r2SCAN+rVV10 shifted to the HSE06 gap run on Br2F8Ni (space group No. 2) finished: refractive index extrapolated to infinite wavelength = 1.70, optical permittivity ε_opt = 2.89, index of refraction at 589 nm = 1.73, long-wavelength birefringence = 0.446, birefringence at 589 nm = 0.482, Abbe number = 31
r2SCAN+rVV10 shifted to the HSE06 gap run on potassium thallium chloride (K6Tl3Cl14) (space group No. 143) finished: refractive index extrapolated to infinite wavelength = 1.82, optical permittivity ε_opt = 3.32, index of refraction at 589 nm = 1.85, long-wavelength birefringence = 0.031, birefringence at 589 nm = 0.011, direct absorption edge (α = 1 μm⁻¹) = 1.14 eV
r2SCAN+U shifted to the HSE06 gap run on lithium cobalt manganese oxide (Li4Co3MnO8) (space group No. 2) finished: refractive index extrapolated to infinite wavelength = 2.17, optical permittivity ε_opt = 4.72, index of refraction at 589 nm = 2.25, long-wavelength birefringence = 0.209, birefringence at 589 nm = 0.237, Abbe number = 19
r2SCAN shifted to the HSE06 gap run on NaCuGaF6 (space group P-31c) finished: refractive index extrapolated to infinite wavelength = 1.41, optical permittivity ε_opt = 1.98, index of refraction at 589 nm = 1.41, long-wavelength birefringence = 0.046, birefringence at 589 nm = 0.048, Abbe number = 92
r2SCAN+U+rVV10 shifted to the HSE06 gap run on C4H20MnN4O18V6 (space group No. 2) finished: refractive index extrapolated to infinite wavelength = 1.94, optical permittivity ε_opt = 3.77, index of refraction at 589 nm = 2.02, long-wavelength birefringence = 0.119, birefringence at 589 nm = 0.160, Abbe number = 14
r2SCAN shifted to the HSE06 gap run on Fr5TlF6 (space group C2/m) finished: refractive index extrapolated to infinite wavelength = 1.65, optical permittivity ε_opt = 2.73, index of refraction at 589 nm = 1.67, long-wavelength birefringence = 0.001, birefringence at 589 nm = 0.001, Abbe number = 47
r2SCAN shifted to the HSE06 gap run on Na2Ba2UO2S4 (space group P-1) finished: refractive index extrapolated to infinite wavelength = 2.14, optical permittivity ε_opt = 4.57, index of refraction at 589 nm = 2.27, long-wavelength birefringence = 0.196, birefringence at 589 nm = 0.311, direct absorption edge (α = 1 μm⁻¹) = 2.80 eV
r2SCAN shifted to the HSE06 gap run on BiCaIO2 (space group No. 63) finished: refractive index extrapolated to infinite wavelength = 2.19, optical permittivity ε_opt = 4.79, index of refraction at 589 nm = 2.27, long-wavelength birefringence = 0.095, birefringence at 589 nm = 0.107, Abbe number = 20
r2SCAN+rVV10 shifted to the HSE06 gap run on C9H8ClN9O6 (space group No. 2) finished: refractive index extrapolated to infinite wavelength = 1.91, optical permittivity ε_opt = 3.66, index of refraction at 589 nm = 2.11, long-wavelength birefringence = 0.538, birefringence at 589 nm = 0.872, direct absorption edge (α = 1 μm⁻¹) = 2.55 eV
r2SCAN+rVV10 shifted to the HSE06 gap run on C14H13N3O7 (space group P-1) finished: refractive index extrapolated to infinite wavelength = 1.86, optical permittivity ε_opt = 3.47, index of refraction at 589 nm = 1.98, long-wavelength birefringence = 0.555, birefringence at 589 nm = 0.705, Abbe number = 7.5
r2SCAN+rVV10 shifted to the HSE06 gap run on SmYO2Br2 (space group P4mm) finished: refractive index extrapolated to infinite wavelength = 2.00, optical permittivity ε_opt = 4.01, index of refraction at 589 nm = 2.04, long-wavelength birefringence = 0.087, birefringence at 589 nm = 0.092, Abbe number = 37
r2SCAN shifted to the HSE06 gap run on scheelite-type BaWO4 (space group I41/a) finished: refractive index extrapolated to infinite wavelength = 1.88, optical permittivity ε_opt = 3.52, index of refraction at 589 nm = 1.91, long-wavelength birefringence = 0.021, birefringence at 589 nm = 0.022, Abbe number = 42 [lab value: refractive index = 1.84 (tetragonal, at 1064 nm)]
r2SCAN+U shifted to the HSE06 gap run on copper manganese oxide (Cu5Mn2O10) (space group No. 2) finished: refractive index extrapolated to infinite wavelength = 2.49, optical permittivity ε_opt = 6.18, index of refraction at 589 nm = 2.74, long-wavelength birefringence = 0.323, birefringence at 589 nm = 0.421, Abbe number = 5.8
r2SCAN shifted to the HSE06 gap run on KO4SeTl (space group No. 63) finished: refractive index extrapolated to infinite wavelength = 1.78, optical permittivity ε_opt = 3.17, index of refraction at 589 nm = 1.82, long-wavelength birefringence = 0.040, birefringence at 589 nm = 0.044, Abbe number = 31
r2SCAN+U shifted to the HSE06 gap run on BaMn3(P2O7)2 (space group P21/c) finished: refractive index extrapolated to infinite wavelength = 1.67, optical permittivity ε_opt = 2.79, index of refraction at 589 nm = 1.68, long-wavelength birefringence = 0.017, birefringence at 589 nm = 0.018, Abbe number = 68
r2SCAN shifted to the HSE06 gap run on Na4O6SbSc (space group No. 5) finished: refractive index extrapolated to infinite wavelength = 1.76, optical permittivity ε_opt = 3.12, index of refraction at 589 nm = 1.79, long-wavelength birefringence = 0.057, birefringence at 589 nm = 0.063, Abbe number = 38
r2SCAN shifted to the HSE06 gap run on rubidium gold fluoride (RbAuF6) (space group No. 166) finished: refractive index extrapolated to infinite wavelength = 1.66, optical permittivity ε_opt = 2.75, index of refraction at 589 nm = 1.69, long-wavelength birefringence = 0.030, birefringence at 589 nm = 0.033, Abbe number = 30
r2SCAN shifted to the HSE06 gap run on cesium sodium aluminum hydride (Cs2NaAlH6) (space group No. 225) finished: refractive index extrapolated to infinite wavelength = 1.84, optical permittivity ε_opt = 3.40, index of refraction at 589 nm = 1.90, Abbe number = 23, direct absorption edge (α = 1 μm⁻¹) = 4.47 eV, calculated absorption onset relative to the band gap = 1.31 eV
r2SCAN+rVV10 shifted to the HSE06 gap run on C11H9AgCl4N2O2 (space group P21) finished: refractive index extrapolated to infinite wavelength = 1.83, optical permittivity ε_opt = 3.34, index of refraction at 589 nm = 1.88, long-wavelength birefringence = 0.214, birefringence at 589 nm = 0.231, Abbe number = 22
r2SCAN+rVV10 shifted to the HSE06 gap run on Ag2Br2HgSe (space group No. 36) finished: refractive index extrapolated to infinite wavelength = 2.34, optical permittivity ε_opt = 5.47, index of refraction at 589 nm = 2.50, long-wavelength birefringence = 0.061, birefringence at 589 nm = 0.070, direct absorption edge (α = 1 μm⁻¹) = 2.49 eV
r2SCAN+rVV10 shifted to the HSE06 gap run on C12H9F3N2Si (space group No. 2) finished: refractive index extrapolated to infinite wavelength = 1.92, optical permittivity ε_opt = 3.68, index of refraction at 589 nm = 2.18, long-wavelength birefringence = 0.808, birefringence at 589 nm = 1.327, direct absorption edge (α = 1 μm⁻¹) = 2.52 eV
r2SCAN+rVV10 shifted to the HSE06 gap run on C6H6N2O8U (space group No. 7) finished: refractive index extrapolated to infinite wavelength = 1.77, optical permittivity ε_opt = 3.13, index of refraction at 589 nm = 1.81, long-wavelength birefringence = 0.101, birefringence at 589 nm = 0.113, Abbe number = 29
r2SCAN+rVV10 shifted to the HSE06 gap run on HgSnS (space group P3m1) finished: refractive index extrapolated to infinite wavelength = 3.22, optical permittivity ε_opt = 10.4, index of refraction at 589 nm = 3.90, long-wavelength birefringence = 0.105, birefringence at 589 nm = 0.138, direct absorption edge (α = 1 μm⁻¹) = 1.57 eV
r2SCAN+U shifted to the HSE06 gap run on K3Ca2UO6 (space group C2/m) finished: refractive index extrapolated to infinite wavelength = 1.80, optical permittivity ε_opt = 3.24, index of refraction at 589 nm = 1.83, long-wavelength birefringence = 0.052, birefringence at 589 nm = 0.056, Abbe number = 39
r2SCAN+U+rVV10 shifted to the HSE06 gap run on Tl3WBr2Cl6 (space group P-1) finished: refractive index extrapolated to infinite wavelength = 2.34, optical permittivity ε_opt = 5.47, index of refraction at 589 nm = 2.23, long-wavelength birefringence = 0.176, birefringence at 589 nm = 0.359, direct absorption edge (α = 1 μm⁻¹) = 1.10 eV
r2SCAN shifted to the HSE06 gap run on barium praseodymium titanium oxide (BaPr2Ti3O10) (space group No. 63) finished: refractive index extrapolated to infinite wavelength = 2.15, optical permittivity ε_opt = 4.63, index of refraction at 589 nm = 2.21, long-wavelength birefringence = 0.032, birefringence at 589 nm = 0.030, Abbe number = 26
r2SCAN+rVV10 shifted to the HSE06 gap run on C6H12MgO14P2 (space group P-1) finished: refractive index extrapolated to infinite wavelength = 1.62, optical permittivity ε_opt = 2.63, index of refraction at 589 nm = 1.64, long-wavelength birefringence = 0.222, birefringence at 589 nm = 0.247, Abbe number = 40
r2SCAN+rVV10 shifted to the HSE06 gap run on Br3IIn4 (space group No. 65) finished: refractive index extrapolated to infinite wavelength = 2.55, optical permittivity ε_opt = 6.51, index of refraction at 589 nm = 2.89, long-wavelength birefringence = 0.008, birefringence at 589 nm = 0.014, direct absorption edge (α = 1 μm⁻¹) = 1.58 eV
r2SCAN+rVV10 shifted to the HSE06 gap run on Cs2FeTe2 (space group Ibam) finished: refractive index extrapolated to infinite wavelength = 2.18, optical permittivity ε_opt = 4.76, index of refraction at 589 nm = 2.49, long-wavelength birefringence = 0.368, birefringence at 589 nm = 0.913, direct absorption edge (α = 1 μm⁻¹) = 2.41 eV
r2SCAN+rVV10 shifted to the HSE06 gap run on NaScSn2Cl8 (space group P2/m) finished: refractive index extrapolated to infinite wavelength = 1.98, optical permittivity ε_opt = 3.90, index of refraction at 589 nm = 2.05, long-wavelength birefringence = 0.026, birefringence at 589 nm = 0.042, Abbe number = 16
r2SCAN shifted to the HSE06 gap run on Sr3H5At (space group Cmcm) finished: refractive index extrapolated to infinite wavelength = 2.06, optical permittivity ε_opt = 4.22, index of refraction at 589 nm = 2.14, long-wavelength birefringence = 0.021, birefringence at 589 nm = 0.032, Abbe number = 17
r2SCAN shifted to the HSE06 gap run on sodium yttrium plutonium sulfide (Na2YPuS4) (space group No. 10) finished: refractive index extrapolated to infinite wavelength = 2.23, optical permittivity ε_opt = 4.99, index of refraction at 589 nm = 2.40, long-wavelength birefringence = 0.206, birefringence at 589 nm = 0.327, direct absorption edge (α = 1 μm⁻¹) = 2.29 eV